PET-OMat-S (machine-learned potential) run on ordered Ge₀.₂₅Si₀.₇₅ in Cm finished: bulk modulus B = 80 GPa
GGA-PBE run on HfTiO4 in P2/c, (001) surface, 10.2 Å film finished: ionization energy = 6.8 eV
GGA-PBEsol run on WMo₂Ge₆ in C2/m, W_Ge (q = 0) defect (next to 5 Ge, 3 Mo and 2 W), 27-atom supercell finished: average outward movement of the atoms coordinating the defect site = -0.018 Å, maximum host-atom displacement Δr_max = 0.095 Å
r²SCAN run on RhAl₃ (1 1 0) surface in P4/mmm, d_slab = 8.0 Å finished: computed band gap = 0.0 eV
DFT-LDA run on AlSe in C2/m, sheet, 1L nanosheet finished: electron band mass = 0.32 m_e
PET-OMAD-S (machine-learned potential) run on Ba₃Al₂Si₂ in Immm finished: ΔEf = -0.4 eV/atom
PBE+D3(BJ) run on InTe in P6₃/mmc, Zn_In defect, 1 of 16 replaced (remark: doubtful: the moment doesn't fit the electron count, so bands are partly filled on this k-mesh) finished: net magnetic moment of the simulation cell (spin only) = 0.523 Bohr magnetons, largest atomic spin magnetic moment = 0.022 Bohr magnetons
HSE06@PBE run on ordered ZnS₀.₅Se₀.₅ (11-20) surface in P3m1, d_slab = 3.8 Å finished: ionization energy = 6.7 eV
GGA-PBE run on WRuO₄ (1 0 0) surface in Cmmm, d_slab = 13.6 Å finished: mean nearest-neighbour distance = 1.920 Å, vertical distance between the film's topmost and bottommost nuclei = 13.46 Å, shortest nearest-neighbor distance = 1.786 Å
DFT-LDA run on CuClBr in Cm, sheet, 3-layer slab finished: density of electronic states g(E) within roughly 0.2 eV on either side of the Fermi level = 0.761 states/eV per atom
DFT-LDA run on Cu2O in Pn-3m, (111) surface, 7.2 Å film finished: surface formation energy = 1.1 J/m^2
GGA-PBEsol run on FeRu3 in Pm-3m (remark: doubtful) finished: enthalpy of mixing ΔH_mix with respect to pure Fm-3m ruthenium and Fm-3m iron = 33.69 meV atom⁻¹
GGA-PBE run on Mo in Im-3m, (001) surface, 11.1 Å film finished: mean nearest-neighbour distance = 2.675 Å, vertical distance between the film's topmost and bottommost nuclei = 9.159 Å, shortest nearest-neighbor distance = 2.632 Å
PET-OMat-S (machine-learned potential) run on HfTiGe2Si2 in C2 finished: volume = 16 Å3/atom
GGA-PBEsol run on HfMoSi (0 1 0) surface in Pnma, d_slab = 6.9 Å finished: surface formation energy = 2.8 J/m^2
r2SCAN+rVV10 run on HfSSe in C2/m, sheet, 3 layers finished: electron affinity (EA) = 5.1 eV
r2SCAN+rVV10 run on trigonal Te, Vac_Te (q = 0) defect, 27-atom supercell finished: computed ε(lowest unoccupied) − ε(highest occupied) = 0.000 eV
PET-OMat-S (machine-learned potential) run on In2GaAlSb4 in Pmm2, neutral Al-on-In antisite, 32-atom cell, from the pure elements finished: E_f = -0.1 eV
HSE06@PBE run on BiSb₃SeTe₅ in Cm, sheet, 1L nanosheet finished: computed band gap = 1.0 eV
GGA-PBEsol run on AlSnN₂H in P-6m2, Al_Sn (q = 0) defect, 30-atom simulation cell, with respect to the elemental phases finished: E_f = -0.9 eV
GGA-PBEsol run on Pb₃SiGe₄ in P-43m finished: density of electronic states g(E) within roughly 0.4 eV on either side of the Fermi level = 0.154 states/eV per atom
GGA-PBEsol run on chalcopyrite CuInS2 in I-42d, (110) surface, 3.9 Å film finished: surface formation energy = 0.4 J/m^2
DFT-LDA run on NbSSe in P6₃mc, sheet, 4-layer slab finished: workfunction = 6.1 eV
EAM (force field) run on hcp Fe (0001) surface in P6₃/mmc, d_slab = 9.5 Å finished: surface formation energy = 2.3 J/m^2 [experiment: Fe (Im-3m): mean surface energy 1.95 J/m² (in ultra high vacuum or helium)]